Computed values

r2SCAN predicts that lithium cyanamide (space group I4/mmm, #139) has an electronic permittivity by r2SCAN of 2.64.
r2SCAN predicts that Ho(IO3)3 (space group R-3, #148) has an electronic permittivity by r2SCAN of 3.62.
r2SCAN predicts that RaHI (space group P4/nmm) has an electronic permittivity by r2SCAN of 4.08.
r2SCAN predicts that CaMg2SbN (space group P4/mmm, #123) has an electronic permittivity by r2SCAN of 12.58.
r2SCAN gives HgXe3 (space group P63/mmc, #194) an electronic permittivity by r2SCAN of 2.64.
r2SCAN predicts that lithium scandate (space group I41/amd, #141) has an electronic permittivity by r2SCAN of 3.94.
r2SCAN gives ScInBr6 (space group R3, #146) an electronic permittivity by r2SCAN of 3.90.
r2SCAN gives LaTaF8 (space group P-42m, #111) an electronic permittivity by r2SCAN of 2.76.
r2SCAN predicts that Ba2MgCdTe4 (space group Pmc21, #26) has an electronic permittivity by r2SCAN of 6.24.
r2SCAN predicts that Cs2Nb3ReO12 (space group R3, #146) has an electronic permittivity by r2SCAN of 4.81.
r2SCAN predicts that tin tungstate (space group Cc, #9) has an electronic permittivity by r2SCAN of 5.96.
r2SCAN gives LiLuMgN2 (space group P3m1, #156) an electronic permittivity by r2SCAN of 6.11.
r2SCAN gives rubidium tribromide (space group I4/mcm, #140) an electronic permittivity by r2SCAN of 4.15.